First-principles data

Calculations on a CoNiO₂(112̄0) slab (No. 166) (slab thickness = 5.6 Å) with PBEsol yield a computed band gap of 0.00 eV.